Calculated properties

RPBE on r²SCAN+rVV10 geometries run on shorted ferroelectric capacitor of (001)-oriented HfO2 (space group Pca2_1) with SrO-terminated SrVO3(001) electrodes, 8 cation planes thick, cubic perovskite SrVO3 strained to fit the film, abrupt single-domain model, polarization counted from cubic fluorite (remark: the same calculation in r2SCAN+rVV10 missed its lab check; the electrode is strained by up to 7.2%; sensitive to spin; includes any change in the interface's bonding) finished: change in the electron barrier on polarization switching (pointing away from the electrode minus toward it) = -0.53 eV
RPBE run on O_i at the asymmetric Σ17 61.9° (1 -5 5)/(-7 -1 1) GB in fluorite CoSi2, stability rank 55 (of 77 sites, from the most stable down) by ML interatomic potential, 0.99 solute atoms per nm² of area (remark: not checked against measurements; may depend on the cell's size) finished: segregation energy from its most stable site in bulk CoSi2 (negative if bound) = 0.34 eV
r²SCAN-D4/SMD//B3LYP-D4 run on Si-Si bond cleavage in SiH(SiH3)(OH)-SiH3 (a cluster model of silicon) by HF in aqueous solution, associative pathway, 3 additional explicit waters, etchant concentration 1 mol/L (remark: this method missed its lab check) finished: Gibbs energy of the reactant complex relative to the separated reactants (25 °C) = 17.8 kJ/mol, Gibbs energy of the intermediate relative to the separated reactants (adduct, 25 °C) = 55.6 kJ/mol, Gibbs energy of the second transition state relative to the separated reactants (Si-Si breaks and 2 H transfers, 25 °C) = 86.8 kJ/mol, Gibbs energy of the product complex relative to the separated reactants (25 °C) = -85.5 kJ/mol
r2SCAN run on glassy InGaZnO4, Zn atom (neighbours O at 1.87, 1.99, 2.00 and 2.02 Å; H at 1.84 Å; nearest metal Zn at 2.82 Å; 1.84 Å from the defect) at an O vacancy holding two H (charge +1; as two H on metals; the missing O was bonded to 2 In, 1 Ga and 1 Zn; nearest metals Ga at 2.1 Å, In at 2.2 Å, Zn at 2.3 Å, In at 2.5 Å and Zn at 3.2 Å) (remark: a learned potential made the glass; the structure isn't a minimum in HSE06; this form is never the stable one in HSE06) finished: net s spin on the atom (in its PAW sphere) = -0.012 electrons, net p spin on the atom (in its PAW sphere) = -0.004 electrons, net d spin on the atom (in its PAW sphere) = 0.083 electrons
r²SCAN+rVV10 run on clean TiN(100) surface, reaction NMe3 → C3H8N* + H* (by C-H scission, with the H going to the surface's N; NMe3 = trimethylamine), 1.16 nm² supercell finished: H-N distance at the transition state (a bond that the reaction forms) = 1.18 Å, C-H distance at the transition state (a bond that the reaction breaks) = 1.56 Å, lower bound on the transition state's imaginary frequency = 714 cm-1
r²SCAN+rVV10 run on amorphous SiO2 with 4.1 OH per nm², etch step (*O)SiF3 + HCOOH(g) → *OH + SiF3(OCHO)(g) (HCOOH breaking the last Si-O back bond; once the site has reacted with 2 HF), at the Si that starts bonded to F at 1.56, F at 1.57, F at 1.57 and O at 1.60 Å, whose 1.60 Å bond breaks, 1.45 nm² cell (remark: not checked against measurements; a better way to the gas may need less; one patch of a glass that a learned potential made; one site of one small amorphous model; the surface is metastable, as it has a lower form) finished: desorption energy of the gaseous product = 0.45 eV
r2SCAN run on near-interfacial (V_O + N) defect in the a-Al2O3/bixbyite In2O3(001) heterostructure, 5.2 Å deep in a-Al2O3, measured from interface 1 (remark: one site in one model; one charge is only metastable; the same calculation in HSE06 missed its lab check) finished: transition level above valence band of bixbyite In2O3 (0/-1) = 1.71 eV
r2SCAN run on amorphous InGaZnO_x (In/Ga/Zn molar ratio 3/1/1), In atom (neighbours O at 2.09, 2.10, 2.19, 2.22, 2.32 and 2.62 Å; nearest metal Zn at 2.98 Å; 3.04 Å from the defect) at interstitial H (charge +1; as a hydroxyl; nearest metals In at 2.6 Å, In at 2.6 Å, In at 3.0 Å, Ga at 3.2 Å and In at 3.8 Å) (remark: not checked against measurements; a learned potential made the glass; without the cell's charged background, about 0.2 eV higher per unit of positive charge; with the core hole its sign may differ) finished: initial-state In 1s binding-energy shift (relative to its element's mean in the defect-free film) = 0.42 eV, initial-state In 1s binding-energy shift (relative to the same atom without the defect) = 0.29 eV
r²SCAN+rVV10 run on monoclinic ZrO2, space group P21/c, anion-doped with nitrogen (6.25% of anion sites) and containing 3.12% compensating oxygen vacancies, no external stress, supercell composition Zr32O58N4 finished: mean Bader charge of Zr = 2.65 e, mean Bader charge of O = -1.34 e, mean Bader charge of N = -1.71 e
LDA run on rutile TiO2, (001) film at -3% biaxial strain, space group P42/mnm, the ideal rutile cell's axes a ≤ b, single domain at 0 K and fixed strain (remark: the same calculation in r2SCAN+rVV10 missed its lab check; undoped rutile TiO2 comes out much too soft) finished: mean static permittivity = 162, static permittivity normal to the film = 202, static permittivity along a = 143, static permittivity along b = 143, static permittivity along c = 202
optB88-vdW//rev-vdW-DF2 run on reaction Ni(dmap)2* → Ni(CH3N(CH2)CH2CH(CH3)O)(dmap)* + H* on Ni-terminated δ-Ni2Si(100) (axes b < a < c), dmap: 1-dimethylamino-2-propoxide (remark: this method puts whole depositions too far uphill) finished: reaction energy (each species adsorbed separately) = -0.28 eV
r²SCAN+rVV10 run on ruthenium cluster (n = 6) on a bare TiC(100) substrate, most stable three-dimensional or standing geometry finished: shortest Ru-Ru distance within the cluster = 2.40 Å, shortest distance to a surface C atom = 1.92 Å, net Bader charge on the cluster = -0.23 e, net Hirshfeld spin moment on the cluster = 5.4 μB, adhesion energy against the free cluster frozen in this shape (positive if bound) = 14.14 eV
r2SCAN run on monoclinic HfO2, carbon-for-oxygen substitution complexed with a sulfur-for-oxygen substitution, charge -2, at a 4-fold site of O and a 3-fold site of O, C1 symmetry, local vibrational mode: the only one (remark: its lab check passed, but had no case like this; may lie within the host's longitudinal optical band) finished: harmonic wavenumber = 869 cm-1, harmonic wavenumber (¹³C in place of ¹²C at the defect's C) = 842 cm-1
r²SCAN on HSE06 geometries run on wurtzite GaN (space group P63mc), Pt on Ga's site, charge 0, spin 3/2, about C3v symmetry, nucleus: Ga with 4 N at 1.94 to 1.95 Å, 3.22 Å from the atom with the most spin, mean of 3 alike (remark: the isotropic part lacks core polarization; in a test radical the isotropic part was over 25% off the all-electron value) finished: isotropic ⁶⁹Ga hyperfine coupling a = -3.52 MHz, axial ⁶⁹Ga hyperfine coupling b (A∥ = a + 2b) = 0.84 MHz
HSE06 + Boltzmann transport with a constant mean free path run on Be4B (space group #129), crystal structure from r2SCAN (remark: the same calculation in r2SCAN missed its lab check; so anisotropic that a polycrystal's value can lie far from the mean) finished: ordinary weak-field Hall coefficient at 295 K (negative if electron-like) (field along a) = 1.30 ×10⁻¹⁰ m³/C, ordinary weak-field Hall coefficient at 295 K (negative if electron-like) (field along c) = -0.563 ×10⁻¹⁰ m³/C, ordinary weak-field Hall coefficient at 295 K (negative if electron-like) (averaged over directions) = 0.679 ×10⁻¹⁰ m³/C
transition-state theory on optB88-vdW//r²SCAN+rVV10 run on amorphous Si3N4 with 4.3×10¹⁴ cm⁻² NH2 and 4.3×10¹⁴ cm⁻² NH, reaction N-H* + SnCl4 → N-SnCl3* + HCl, 1.16 nm² periodic slab, gas held at 10 Pa (remark: r2SCAN+rVV10 missed its lab check on sticking probabilities; its edge-sharing tetrahedra may be unusually reactive; one patch of a glass that a learned potential made; the saddle may be that of another motion; the slab has a lower form) finished: log10 of the net rate per site in s⁻¹, ignoring competing reactions (150 °C) = 3.1, log10 of the net rate per site in s⁻¹, ignoring competing reactions (250 °C) = 4.1, log10 of the net rate per site in s⁻¹, ignoring competing reactions (350 °C) = 4.1, log10 of the net rate per site in s⁻¹, ignoring competing reactions (450 °C) = 3.9